Simulation summary

At the DFT-LDA level, monoclinic Bi₃InSe₆ (P2₁/m) (remark: doubtful: it includes the strain energy of another functional's geometry) shows a ΔE_f of -0.3 eV atom⁻¹.

According to SevenNet-0 (machine-learned potential), monoclinic YAl₂InN₄ (C2/m) has a ΔE_f of -0.9 eV atom⁻¹.